Computed values

Li2MnCrO4 (No. 2) / r²SCAN+U / E_f: -2.27 eV/atom
Cs6V2Br5F7 (No. 123) / r²SCAN+U / E_f: -2.58 eV/atom
Li2CrO3 (No. 178) / r²SCAN+U / E_f: -2.25 eV/atom
LiSnCl3 (No. 173) / r²SCAN+rVV10 / E_f: -1.54 eV/atom